Simulation summary

With r2SCAN+rVV10, we obtain for orthorhombic Sr2Y2Se5 (strontium yttrium selenide) (Pnnm) an average volume per atom of 28.2 A^3/atom.

Calculations on orthorhombic YZrIrO6 (yttrium zirconium iridium oxide) (Pca21) with r²SCAN yield an average volume per atom of 12.3 A^3/atom.

With r2SCAN+rVV10, we obtain for AgBi2Te4 (P1) an average volume per atom of 31.6 A^3/atom.

With r²SCAN, we obtain for Ca2MnAl3 (P63/mmc) an average volume per atom of 21.0 A^3/atom.

With r²SCAN, we obtain for hexagonal LaCo2Cu3 intermetallic (P6/mmm) an average volume per atom of 14.9 A^3/atom.

With r2SCAN+rVV10, we obtain for CuWO3(NO3) (P21) an average volume per atom of 13.0 A^3/atom.

Calculations on monoclinic Cu2NbO4F (C2) with r²SCAN yield an average volume per atom of 11.4 A^3/atom.

With r2SCAN+rVV10, we obtain for orthorhombic Mg2NiP2 (magnesium nickel phosphide) (Pmc21) an average volume per atom of 15.9 A^3/atom.